Calculated properties

Formula  Space group  Functional  Remark  Calculated band gap [eV]
TmAgF4  Pmn21  DFT-r2SCAN  4f levels left out  2.80
NiMo2O7  P63/mmc  r2SCAN+U  -  3.81